Crystal	Space group	System	expt.	Theory	Remark	Result
Rh7Pt3	C2/m	-	-	r2SCAN	-	net magnetization 0.00 μB per atom
Ba24Sr7GeO32	R3m	-	-	r2SCAN	-	volume 20.4 Å3/atom
Cu3ScO6	Cmmm	(021) surface	-	r2SCAN	on (021), next to O and Sc	activation barrier E<sub>a</sub> for H<sub>2</sub>(ads) dissociation calculated with the r2SCAN functional 0.89 eV; r²SCAN barrier height E<sub>b</sub> for dissociative chemisorption of gaseous H<sub>2</sub> 0.79 eV; energy of the H<sub>2</sub> dissociation transition state with the r2SCAN functional 0.79 eV
As1 Pd8 Sn2(112) surface	P4/mmm	-	-	LDA	-	E<sub>vac</sub> − E<sub>F</sub> 5.05 eV
Ag3SbO4	P4122	-	-	r2SCAN	-	density 7.58 g/cm3; E<sub>hull</sub> (compound itself excluded from the hull) 6 meV atom⁻¹; cohesive energy 3.59 eV atom⁻¹
Al1 Ga1 Sb2	I-42d	-	-	HSE06	-	calculated band gap 1.43 eV
Ni3 Pr1	R-3m	interstitial hydrogen	-	r2SCAN	4f moments left out	interstitial hydrogen binding energy 0.31 eV; relaxation volume of one H interstitial 3.4 Å³; Δμ<sub>tot</sub> of the cell upon incorporation of a single H atom -1.13 μ_B
V2O3	Ibca	-	V2O3 (α-Al2O3 type (trigonal), R-3c): shear modulus 80.18 GPa (single crystal, 273 K, Hill average, ultrasonic pulse)	r2SCAN+U	-	shear modulus of elasticity 87 GPa; E-modulus 230 GPa
ZnSnSbP	Cc	(11-1) surface	-	r2SCAN	may be polar	specific surface energy 0.67 J/m²
1T-titanium(IV) sulfide	P-3m1	-	-	r2SCAN+D4	-	shear modulus of elasticity 28 GPa; E-modulus 69 GPa
gadolinium bromide tungstate (GdWO<sub>4</sub>Br)	P-1	-	-	r2SCAN+U	-	shear modulus of elasticity 20 GPa; E-modulus 53 GPa
Rb2Zn3O4	C2/c	neutral O vacancy	-	r2SCAN	-	net moment change per monovacancy (ΔM<sub>vac</sub>) 0.00 μ_B